Computed values

DFT-PBEsol run on rhombohedral As1 B1 In1 N1 (space group R3m) finished: frequency of the lowest Γ-point optical mode (negative values denote imaginary frequencies) = 103.9 cm^-1
DFT-r2SCAN run on cubic barium rhodium vanadium oxide Ba2RhVO6 (space group Fm-3m) finished: frequency of the lowest Γ-point optical mode (negative values denote imaginary frequencies) = 134.4 cm^-1, average κL at 300 K = 6.560 W/mK, average lattice thermal conductivity of the isotopically pure crystal at 300 K = 6.580 W/mK